Computed values

When the HfPtAl (10-10) surface in P-62m (slab thickness = 12.3 Å) is calculated with r2SCAN+SOC, the WF is 4.05 eV. We ran PBEsol+D3 on the neutral point defect Cl_Br in Li4Cl3Br in Pm-3m (32-atom cell, chemical potentials of the pure elements) and found that its ΔEf is -0.51 eV. We ran PET-OMat-S (machine-learned potential) on SrRuZnP in P4/nmm and found that its bulk elastic modulus is 48 GPa. We ran DFT-PBEsol on Sn substituting for Pd in ZrPdSi in Pnma (1 in 8) and found that its calculated E_gap (HOMO-LUMO) is 0.000 eV.